Computed values

We ran DFT-PBEsol on InGaPAs (space group #156) and found that its a is 4.064 angstrom and its unit-cell edge length c is 13.45 angstrom.

When a substitutional Si impurity at the P site in TlPbPS4 (space group #62) (on 1 of 4 sublattice sites) is calculated with DFT-PBEsol, the a is 12.49 angstrom, the unit cell dimension b is 6.298 angstrom, the unit-cell edge length c is 8.705 angstrom, the mean dopant-site bond length (CN = 4) is 2.130 angstrom and the per-atom volume change ΔV/V_0 is -0.235 %.